Simulation summary

Calculations on orthorhombic Y2NiPd in #26 with DFT (r2SCAN) yield an imaginary part of the interband dielectric function at 0.5 eV of 44, an imaginary part of the interband dielectric function at 0.75 eV of 49, an imaginary part of the interband dielectric function at 1 eV of 33, an imaginary part of the interband dielectric function at 1.25 eV of 28, an imaginary part of the interband dielectric function at 1.5 eV of 23 and an imaginary part of the interband dielectric function at 2 eV of 18.

Calculations on monoclinic CsGaSnS4 in #11 with r2SCAN+rVV10 yield an energy separation between the two highest valence bands of 0.28 eV.